DFT results

Measurements on bulk PtCu3 (disordered fcc (A1), Fm-3m) find a band gap of 0 eV (metallic, no gap). We ran r2SCAN on PtCu3 (1 0 0) (space group P2/m) (film 12.6 angstroms in thickness) and found that its calculated band gap is 0.00 eV.